{"compound": "Zn2InGa2As3Te2", "space_group": "Imm2", "method": "r2SCAN+rVV10", "shear modulus [GPa]": 33, "Young's modulus [GPa]": 83}
{"compound": "ordered CaHf0.5Ti0.5O3", "space_group": "P2_1/c", "method": "r2SCAN meta-GGA", "shear modulus [GPa]": 105, "Young's modulus [GPa]": 263}
{"compound": "Rh2(TeO3)3", "space_group": "P6_3/m", "method": "r2SCAN meta-GGA", "shear modulus [GPa]": 16, "Young's modulus [GPa]": 43}
{"compound": "PdRuF6", "space_group": "R-3", "method": "r2SCAN meta-GGA", "volume [Å³/atom]": 13.1}
{"compound": "Cu2AsO4", "space_group": "I4_1/amd", "system": "neutral oxygen vacancy", "method": "r2SCAN with the RPA's correction", "energy of a vacancy of O with the RPA's correction [eV]": 2.15}
{"compound": "BiInF8", "space_group": "Cmmm", "method": "HSE06+D3", "formation energy [eV/atom]": -2.07}
{"compound": "Ca4MgSn3", "space_group": "I4/mcm", "system": "(411) surface", "method": "r2SCAN meta-GGA", "work function [eV]": 3.34}
{"compound": "HfTaBC", "space_group": "Cmcm", "method": "r2SCAN meta-GGA", "density [g/cm³]": 13.25, "energy above competing phases [meV/atom]": 68, "cohesive energy [eV/atom]": 7.95, "states at Fermi level [per eV per atom]": 0.18}
{"compound": "LaTe2", "space_group": "C2/m", "method": "r2SCAN meta-GGA", "formation energy [eV/atom]": -1.57}
{"compound": "Sr4PdSe3", "space_group": "R-3m", "method": "r2SCAN meta-GGA", "bulk modulus [GPa]": 43}
{"compound": "LaYS4", "space_group": "P21", "system": "(100) surface, atoms: as cut, against: TiO2", "method": "r2SCAN+rVV10", "semilocal ionisation energy [eV]": 5.22, "semilocal electron affinity [eV]": 4.59, "barrier for electrons from rutile TiO2 without a hybrid [eV]": 0.75, "barrier for holes from rutile TiO2 without a hybrid [eV]": -2.34, "limiting barrier from rutile TiO2 without a hybrid [eV]": -2.34}
{"compound": "AgHgCd2InTeS4", "space_group": "C222_1", "method": "r2SCAN+rVV10", "formation energy [eV/atom]": -0.52}
{"compound": "InAlAs2", "space_group": "P-4m2", "method": "r2SCAN meta-GGA", "bulk modulus [GPa]": 66}
{"compound": "Ta3Co20B6", "space_group": "Fm-3m", "method": "r2SCAN meta-GGA", "density [g/cm³]": 10.21, "energy above competing phases [meV/atom]": 33, "cohesive energy [eV/atom]": 5.59, "states at Fermi level [per eV per atom]": 0.65}
{"compound": "tetrasodium silicate (Na4SiO4)", "space_group": "P-42_1c", "method": "r2SCAN meta-GGA", "hole self-trapping energy [eV]": 0.91, "depth of the self-trapped hole's level [eV]": 2.31}
{"compound": "BaAg35", "space_group": "P-6m2", "method": "r2SCAN meta-GGA", "formation energy [eV/atom]": 0.03}
{"compound": "Tl2Ag5In5(SO4)12", "space_group": "P2/m", "method": "HSE06 hybrid DFT", "volume [Å³/atom]": 14.8}
{"compound": "LaNi4Ru", "space_group": "Cmmm", "system": "(041)-oriented surface", "method": "r2SCAN meta-GGA", "surface energy [J/m2]": 1.89}
{"compound": "2H-chromium disulfide", "space_group": "P6_3/mmc", "method": "r2SCAN+rVV10", "calculated band gap [eV]": 0.70}
{"compound": "Ac2Au", "space_group": "Pnma", "system": "(112)-oriented surface", "method": "r2SCAN meta-GGA", "work function [eV]": 2.99}
{"compound": "Ag2MgSn2Cl8", "space_group": "C2/m", "method": "HSE06 hybrid DFT", "calculated least direct gap [eV]": 4.25}
{"compound": "HgBe3Te4", "space_group": "P6_3mc", "method": "r2SCAN+rVV10", "volume [Å³/atom]": 25.1}
{"compound": "RbSrGa(PO4)2", "space_group": "C222", "method": "HSE06 hybrid DFT", "calculated band gap [eV]": 5.95}
{"compound": "LaPdGe", "space_group": "P6_3/mmc", "method": "r2SCAN meta-GGA", "shear modulus [GPa]": 28, "Young's modulus [GPa]": 75}